Calculated properties

At the PBEsol level, tetragonal MgAu3 in I4/mmm, tetragonal shows a density of states within about 0.2 eV of the Fermi level of 0.299 states/eV per atom, a mean Fermi velocity of 11.19 10⁵ m/s, a Drude plasma energy (mean over directions) of 7.779 eV, a Drude plasma energy (in the basal plane) of 7.458 eV, a Drude plasma energy (along c) of 8.385 eV and a resistivity times mean free path, ρλ (mean over directions) of 9.548 10⁻¹⁶ Ω m².

According to WC, hexagonal ZrAuAl in P-6m2, hexagonal (remark: doubtful: the cell's symmetry or starting geometry may have kept it from a lower structure) has a density of states within about 0.4 eV of the Fermi level of 0.621 states/eV per atom.